## Ag10SiGe [Imm2]
AM05 results
remark: doubtful: it includes the strain energy of another functional's geometry
energy relative to the composition-weighted average of Ag₅Si and Ag₅Ge in their P6̄2m forms: 0.650 meV per atom